First-principles data

With HSE06@PBE, we obtain for a (10-11)-oriented surface of trigonal CaCd2Sb2 (space group P-3m1) (7.1 Å slab) a theoretical band gap of 1.40 eV.